DFT results

| Crystal | Space group | Method | Mean atomic volume [Å3/atom] |
|---|---|---|---|
| TaCoRh | C2/m | SevenNet-0 (machine-learned potential) | 14.0 |